crystal; symmetry; case; theory; remark; result
an As vacancy near the interface of Al2O3 on In-terminated InAs(001); -; 5.1 Å into the InAs from interface 1, the upper cation-terminated (001) face of InAs against Al2O3, at a site bonded to 4 In; TASK; "one site in one model; the same calculation in HSE06 missed its lab check"; transition level above valence band of InAs (+1/-1) 0.54 eV
a-In-Zn-O (cation ratio In:Zn = 1:3); -; "O atom (bonded to 4 Zn; 3.70 Å from the defect) at interstitial H (charge +1; as a hydroxyl; nearest metals Zn at 2.2 Å, Zn at 2.3 Å, Zn at 2.5 Å, Zn at 2.7 Å and Zn at 2.7 Å)"; LAK on r2SCAN geometries; "such values missed their lab check; a learned potential made the glass"; quadrupole coupling C_Q of ¹⁷O -2.05 MHz
gaseous GaMe2(NC4H8); -; name: dimethyl(pyrrolidino)gallium; G0W0@ωB97X-D3(BJ)//ωB97X-D3(BJ); not checked against measurements; "binding energy of occupied level 8 (counted from the highest, with levels of like energy grouped) 13.8 eV; binding energy of occupied level 9 (counted from the highest, with levels of like energy grouped) 14.0 eV; binding energy of occupied level 10 (counted from the highest, with levels of like energy grouped) 14.7 eV; binding energy of occupied level 11 (counted from the highest, with levels of like energy grouped) 16.0 eV; binding energy of occupied level 12 (counted from the highest, with levels of like energy grouped) 16.6 eV; binding energy of occupied level 13 (counted from the highest, with levels of like energy grouped) 18.9 eV"
zinc-blende GaAs; F-43m; Si on As's site next to a vacancy of Ga, net spin 1 μB at charge -1 and 0 μB at charge -2; r2SCAN; "one charge is never the lowest (negative U); depends on the cell's size; such values missed their lab check"; "emission width at 0 K (electron capture at charge -1) 0.09 eV; emission width at 0 K (hole capture at charge -2) 0.07 eV"
β-gallium oxide; C2/m, No. 12; Cl substitutional on O paired with a Be substitutional on Ga, charge +1, spin 1/2, on the Ga site with 4 O at a mean 1.84 Å and the O site with 3 Ga at a mean 1.91 Å, about C1 symmetry, nucleus: O with 3 Ga at 1.88 to 2.03 Å, 2.31 Å from the atom with the most spin; HSE06; -; net p spin on the atom (in its PAW sphere) 0.280 electrons
the reaction AlH(CH3)2* → Al(CH3)2* + H* on Al-terminated Al3Ta(110) precovered with 8.6 CH3 per nm²; -; 1.4 nm² cell; RPBE//rev-vdW-DF2; "the layer has a lower arrangement that the search missed; the layer rearranges into a higher form than its reference, and a lower one may exist"; energy of the transition state relative to the gas-phase reactant 2.51 eV
bare monoclinic HfO2(-111); -; "surface Hf atom (bonded to 6 O, and to O of the adsorbate; 1.4 Å below the adsorbate-free surface's top heavy atom; one of 2 alike) beside the adsorbed product of the step CCTBA → CO* + C11H10Co2O5* (CCTBA dissociates at its Co-C bond), coverage 0.76 per nm²"; r2SCAN+rVV10; the product may have lower forms; "shortest bond length Hf-O 2.07 Å; longest bond length Hf-O 2.13 Å; bond length Hf-O (to the adsorbate) 2.39 Å"
bare AlN(10-10) surface; -; "N atom (in C2H6N; bonded to 2 C, and to Al of the surface) of reacted HfCp(NMe2)3 (split into C9H17HfN2 (on Al and N) and C2H6N (on Al)), surface coverage 0.59 nm⁻²"; r2SCAN+rVV10; other products may be lower; "shortest bond length N-C 1.42 Å; longest bond length N-C 1.45 Å; bond length N-Al (to the surface) 1.88 Å; height above the adsorbate-free surface's top heavy atom 1.9 Å"
diffusion of the B interstitial or interstitialcy along the Σ3 (111)[1-10] symmetric tilt grain boundary in diamond-cubic Si; -; q = 0 e; DD-PBE0; "not checked against measurements; a filled level lies in the conduction band, so the defect's own charge may not be the cell's; its electronic state is unsure"; "migration barrier (along [1-10]) 0.64 eV; migration barrier (along [11-2]) 0.64 eV; migration barrier in the easiest direction minus the bulk's 0.25 eV; migration barrier in the easiest direction minus the bulk's, plus the segregation energy -0.04 eV"
V at the Σ9 (114)[1-10] symmetric tilt grain boundary in bcc Mo; -; substituting for Mo 1.3 Å from the boundary plane, one solute atom per 0.84 nm²; r2SCAN; this method missed its lab check; segregation energy from a substitutional site in bulk Mo (negative if bound) 0.14 eV
LaF3(0001) surface; -; reaction La(OiPr)3* → La vacancy + La(OiPr)3(g) at a top La atom (originally bonded to 9 F), 1.33 nm^2 surface supercell; r2SCAN+rVV10; not checked against measurements; desorption energy of the etch product 7.03 eV
orthorhombic Pca2_1 Hf0.5Zr0.5O2:Sr (3.12% of cation sites) with compensating vacancies on 1.56% and additional uncompensated vacancies on 1.56% of the O sites; -; mechanically free, single Zr16Hf15SrO62 SQS, monodomain, long axis as 1, polarization as 3, sign of P taken from the fluorite reference; PBEsol; not checked against measurements; "elastic constant C11 347 GPa; elastic constant C22 370 GPa; elastic constant C33 365 GPa; elastic constant C23 128 GPa; elastic constant C13 115 GPa; elastic constant C12 142 GPa"
Cd-doped Si3Ge (P-4m2, 2.08% of Si sites substituted, 7.5×10²⁰ cm⁻³); -; ordered alloy, neutral dopant supercell, mm2 site bonded to 2 Si and 2 Ge, cell not relaxed after doping (undoped r2SCAN lattice), no spin-orbit; r2SCAN; "not checked against measurements; another form is close in energy, and other methods may prefer it; its carriers are neither clearly free nor bound; the valence band edge is ill-defined"; "shift on doping of the lowest level into which the valence band edge splits -0.675 eV; spectral weight of the lowest level into which the valence band edge splits 11 %; shift on doping of the second-lowest level into which the valence band edge splits -0.572 eV; spectral weight of the second-lowest level into which the valence band edge splits 13 %; shift on doping of the third-lowest level into which the valence band edge splits 0.274 eV; spectral weight of the third-lowest level into which the valence band edge splits 38 %"
vacant O site in amorphous In–Ga oxide (In:Ga = 3:1); -; averaged across sites; HSE06 + transition-state theory with r2SCAN prefactors; "a learned potential made the glass; not checked against measurements; leaves out hops that are too fast for the theory, which lowers the mean"; log10 of the lowest-barrier hop's rate per second (charge +2, the vacancy moves, at 100 °C) 5.8
ruthenium(0001) carrying a quarter monolayer of oxygen in hcp hollows, (2×2); -; "band of the antisymmetric Hf-N stretch of N bonded to two C and Hf (mixed with the skeletal bend at N bonded to two C and Hf; rock of CH3 bonded to N; one mode per cell) at the reacting site after the step Hf(NMe2)4 → Hf(NMe2)3* + NMe2*, supercell cross-section 1.0 nm²"; PBEsol; the product may have lower forms; mean length of the stretching bonds 2.069 Å
wet-etch step in which aqueous F⁻ breaks the Si-O bond of the SiO2 cluster model Si(OSiH3)F2-OSiH3; -; associative pathway, 4 additional explicit waters, etchant concentration 1 mol/L; ωB97M-V/SMD//B3LYP-D4; this method missed its lab check; "gas-phase electronic part of the Gibbs energy barrier at 25 °C 103.8 kJ/mol; continuum solvation part of the Gibbs energy barrier at 25 °C -52.3 kJ/mol; zero-point part of the Gibbs energy barrier at 25 °C -10.5 kJ/mol; thermal enthalpy part of the Gibbs energy barrier at 25 °C -6.9 kJ/mol; entropic (-TΔS) part of the Gibbs energy barrier at 25 °C 15.6 kJ/mol"
(111) face of bare aluminum; -; ordered monolayer of the carboxylic acid C3H6O2 (R-COOH → RCOO* + ½ H2, R = ethyl); r2SCAN+rVV10 on rev-vdW-DF2 geometries; "not checked against measurements; a thicker slab binds a little more weakly; a small difference, which magnifies errors"; "reaction energy per added molecule (on going from 3.63 to 4.15 per nm², negative if favourable) -2.1 eV; reaction energy per added molecule (on going from 4.15 to 4.84 per nm², negative if favourable) -2.3 eV"
amorphous 3:1:1 indium-gallium-zinc oxide; -; "O atom (bonded to 4 In; 2.90 Å from the defect) at interstitial H (charge -1; as H on metal; nearest metals In at 1.8 Å, In at 2.3 Å, In at 2.7 Å, In at 3.0 Å and Ga at 3.2 Å)"; HSE06 on r2SCAN geometries; "such values missed their lab check; a learned potential made the glass; usually not the lowest form at this charge"; quadrupole coupling C_Q of ¹⁷O 2.95 MHz
wurtzite gallium nitride; P63mc, No. 186; As substitutional on N paired with an As substitutional on N, overall spin moment 0 μB when the defect charge is +2, 1 μB when it is +1; DD-r2SCAN; such barriers missed their lab check, and real ones can be far lower; "classical capture barrier from the configuration-coordinate curves (electron capture at charge +2) 0.66 eV; Marcus capture barrier (electron capture at charge +2) 0.62 eV; classical capture barrier from the configuration-coordinate curves (hole capture at charge +1) 0.09 eV; Marcus capture barrier (hole capture at charge +1) 0.03 eV"
a-Ga-Zn-O (cation ratio Ga:Zn = 2:1); -; "Ga atom (with a share of the trapped electrons; neighbours O at 1.88, 1.89 and 2.01 Å; nearest metal Zn at 2.39 Å; 3.34 Å from the defect) at interstitial H (charge -1; as a hydroxyl; nearest metals Ga at 2.5 Å, Zn at 2.6 Å, Ga at 2.7 Å, Zn at 2.7 Å and Zn at 2.9 Å)"; r2SCAN ΔSCF; "not checked against measurements; a learned potential made the glass; metals trap two of the electrons; includes a lasting rearrangement of the glass; without the cell's charged background, about 0.2 eV higher per unit of positive charge"; core-level Ga 2p binding-energy shift (relative to its element's mean in the defect-free film) -0.83 eV
NH3(ads) on Rh(211) with an initial EtCp coverage of 1.7 per nm²; -; cell cross-section 1.78 nm^2; optB88-vdW//rev-vdW-DF2; "the same calculation in rev-vdW-DF2 missed its lab check on clean surfaces; the clean surface's cell may differ in width"; change in adsorption energy from the clean surface (positive if weaker) 0.22 eV
amorphous In-Ga-Zn oxide (In:Ga:Zn = 1:2:1); -; O atom (neighbours Ga at 1.81 Å (which has 4 O), In at 2.01 Å (5 O), Zn at 2.48 Å (5 O)), defect-free, quenched sample 6, 1 eV broadening, energy scale calibrated to ZnO's measured peak; r2SCAN with a full core hole; "such values missed their lab check; a learned potential made the glass"; "onset of the O K-edge absorption (where the cross-section reaches 0.25 Mb) 531.22 eV; centroid of the O K-edge absorption (over 528 to 548 eV) 538.29 eV; peak energy of the O K-edge absorption (1st of 3 peaks) 533.0 eV; peak energy of the O K-edge absorption (2nd of 3 peaks) 536.0 eV; peak energy of the O K-edge absorption (3rd of 3 peaks) 547.1 eV"
a regular Si-Si bond near the interface of SiO2 on Si(001) (model 2); -; 1.9 Å into the Si from interface 1, total charge 0, reaction: Si-Si + HCl → Si-Cl + H-Si; HSE06 + transition-state theory with a kT/h prefactor; "one path at one site in one model; not checked against measurements"; "log10 of the zero-point-corrected forward rate per second (at 125 °C) 2.3; log10 of the zero-point-corrected forward rate per second (at 400 °C) 6.8; log10 of the zero-point-corrected reverse rate per second (at 125 °C) -5.1; log10 of the zero-point-corrected reverse rate per second (at 400 °C) 2.5"
dissociation of Al(N(CH3)2)3Cl* into Al(N(CH3)2)2Cl* and N(CH3)2* on Al-terminated NiAl(100); -; -; harmonic transition-state theory on RPBE//rev-vdW-DF2; -; "log10 of the forward rate constant in s⁻¹ (200 °C) 6.1; log10 of the forward rate constant in s⁻¹ (300 °C) 7.4; log10 of the forward rate constant in s⁻¹ (400 °C) 8.2; log10 of the backward rate constant in s⁻¹ (300 °C, per site at unit coverages) -2.4"